Calculated properties

Calculations on LaPt2Ge2 in P21/c with DFT (r2SCAN) yield a density ρ of 11.48 g/cc, an energy relative to competing phases of -69 meV per atom, an energy of cohesion of 5.66 eV per atom and a D(E_F) of 0.38 per eV per atom.

With DFT (r2SCAN), we obtain for 14H-silicon carbide in P3m1, no. 156 a density ρ of 3.22 g/cc, an energy relative to competing phases of -300 meV per atom and an energy of cohesion of 6.44 eV per atom. When SiC (alpha, P63mc) is measured, the density is 3.15 g/cm³ (single crystal, whisker, from specific gravity). When SiC (phase not stated) is measured, the cohesive energy is 6.34 eV per atom (bulk 3D crystal).

With r²SCAN+rVV10, we obtain for Tl2TiO3 in Pnma, no. 62 a density ρ of 7.50 g/cc, an energy relative to competing phases of -33 meV per atom and an energy of cohesion of 5.12 eV per atom.

Calculations on HgIn2S4 (mercury indium sulfide) in Fd-3m, no. 227 with DFT (r2SCAN) yield a density ρ of 5.66 g/cc, an energy relative to competing phases of -27 meV per atom and an energy of cohesion of 3.08 eV per atom. In experiments on HgIn2S4 (Fd-3m), the density is 5.79 g/cm³ (spinel, directly measured density).

Calculations on BaY2S4 in Pnma, no. 62 with DFT (r2SCAN) yield a density ρ of 4.07 g/cc, an energy relative to competing phases of -74 meV per atom and an energy of cohesion of 5.64 eV per atom. In the lab, it shows a density of 4.03 g/cm³ (CaFe2O4 type, X-ray density).

Calculations on Föppl-structure lithium peroxide with DFT (r2SCAN) yield a density ρ of 2.39 g/cc, an energy relative to competing phases of -34 meV per atom and an energy of cohesion of 3.74 eV per atom. In the lab, it shows a density of 2.36 g/cm³ (given as specific gravity).

Calculations on NaTl-type LiCd in Fd-3m, no. 227 with DFT (r2SCAN) yield a density ρ of 5.34 g/cc, an energy relative to competing phases of -16 meV per atom, an energy of cohesion of 1.59 eV per atom and a D(E_F) of 0.31 per eV per atom.

Calculations on K2CoO2 in P21/c, no. 14 with r²SCAN+U yield a density ρ of 2.95 g/cc and an energy relative to competing phases of 7 meV per atom.